r²SCAN+rVV10+SOC run on beta-silver gallium oxide(010) slab, film 3.5 angstroms in thickness finished: E_vac − E_CBM = 4.63 eV
DFT-PBEsol run on Ba2BiFeO6 (Fm-3m) (remark: not the ground state) finished: total magnetic moment per atom = 0.30 μ_B/atom
MS-PBEl run on Ba2Cl6Sr(100) slab (Immm), film 10.1 angstroms in thickness finished: calculated min. direct gap = 5.405 eV
MACE-MPA-0 (machine-learned potential) run on Cu2HgS2SnTe2 (Fmm2), Ag atom occupying a Hg lattice site, substitution level 1/4 finished: substitution energy = -0.03 eV
DFT-HSE06 run on Y8Ge3PS4 (R-3m), neutral S-on-Ge antisite, 32-atom cell, from the pure elements (remark: doubtful: it includes the strain energy of another functional's geometry) finished: E_f = -2.49 eV
DFT-PBEsol run on stannite Cu2GeHgS4(100) slab (I-42m), film 5.5 angstroms in thickness finished: γ_surf = 0.65 J/m²
DFT-HSE06 run on PbYbZn(10-10) slab (P63mc), film 16.3 angstroms in thickness finished: calculated band gap E_g = 0.00 eV
LAK run on HP3-silicon disulfide, Re atom occupying a Si lattice site, substitution level 1/8 finished: strong-absorption onset (α = 10 μm⁻¹) = 3.050 eV, optical reflectivity at a wavelength of 589 nm = 16.50 %, refractive index n (λ = 589 nm) = 2.365, extinction coefficient k at 589 nm = 0.079, refractive index n (λ = 193 nm) = 2.644, extinction coefficient k at 193 nm = 1.399
HSE12 run on C2Hf3MoSi2 (P3m1), neutral vacancy on the Hf sublattice (site 3 of 3), periodic cell with 32 atoms finished: DOS within ~0.4 eV of E_F = 0.293 states/eV per atom
DFT-r2SCAN run on Cd3Mg2S3Se2 (Imm2), As atom occupying a S lattice site (site 2 of 3), substitution level 1/9 finished: lattice parameter a = 4.223 angstrom, unit-cell parameter b = 4.235 angstrom, unit cell dimension c = 28.95 angstrom, average of the 4 shortest interatomic distances from the doping site = 2.615 angstrom, atomic volume change ΔΩ/Ω_0 = 1.176 %
DFT-r2SCAN run on AgCd2S4Tl (I-42m) finished: lattice parameter a = 5.922 angstrom, unit cell dimension c = 11.66 angstrom
MEAM (force field) run on Co3Fe3Mn (Fmm2) finished: bulk modulus K = 194 GPa